First-principles data

DFT (PBEsol) predicts that the Pt2ZrAl (11-21) surface (P63/mmc, No. 194) has a surface energy of 2.21 J/m2.
DFT (PBEsol) gives the Hf2Sb (112) surface (P4/nmm, No. 129) a surface energy of 1.51 J/m2.
r2SCAN meta-GGA predicts that the SmEr3S6 (20-1) surface (P21/m, No. 11) has a surface energy of 0.79 J/m2.
r2SCAN meta-GGA predicts that the Na3PO3S (01-12) surface (R3c, No. 161) has a surface energy of 0.44 J/m2.
r2SCAN meta-GGA predicts that the HfTi2C2 (01-18) surface (R-3m, No. 166) has a surface energy of 1.95 J/m2.
r²SCAN+rVV10 predicts that the Ba4Zn5As4O3 (170) surface (C2221, No. 20) has a surface energy of 0.82 J/m2.
r²SCAN+rVV10 gives the MgAl2CS2 (11-21) surface (P-3m1, No. 164) a surface energy of 0.25 J/m2.
r²SCAN+rVV10 gives the Rb2Hf3Te7 (10-12) surface (P63/m, No. 176) (remark: perhaps lowered by a distortion) a surface energy of 0.40 J/m2.
r2SCAN meta-GGA predicts that the Ba3InN (211) surface (Pm-3m, No. 221) has a surface energy of 0.34 J/m2.
r2SCAN meta-GGA gives the RbTiO3 (110) surface (C2/m, No. 12) a surface energy of 0.49 J/m2.
r2SCAN meta-GGA predicts that the (110) surface of LaNi4Si (Cmmm) (no spin) has a surface energy of 1.65 J/m2.
DFT-LDA gives the MgHf15C8N8 (001) surface (P1, No. 1) a surface energy of 1.76 J/m2.